First-principles data

We ran GGA-PBEsol on N atoms dispersed at random in the lattice interstices of Si₂Zr [Cmcm, orthorhombic] (5.9 defects per 100 lattice sites) (remark: the interstitials may not be on their most stable site) and found that its shortest distance from N to the nearest N is 3.64 Å, its shortest distance from N to the nearest Zr is 2.12 Å, its shortest distance from N to the nearest Si is 1.74 Å, its shortest distance from Zr to the nearest Zr is 3.38 Å, its shortest distance from Zr to the nearest Si is 2.60 Å and its shortest distance from Si to the nearest Si is 2.36 Å.

We ran GGA-PBEsol on non-crystalline Ni₃₀Al₄₅N₂₅ (melt-quench model) (remark: its elements have begun to separate, so it may depend on the cell's size; not fully relaxed; a learned potential made the glass) and found that its shortest distance from N to the nearest N is 2.62 Å, its shortest distance from N to the nearest Ni is 1.83 Å, its shortest distance from N to the nearest Al is 1.80 Å, its shortest distance from Ni to the nearest Ni is 2.25 Å, its shortest distance from Ni to the nearest Al is 2.24 Å and its shortest distance from Al to the nearest Al is 2.49 Å.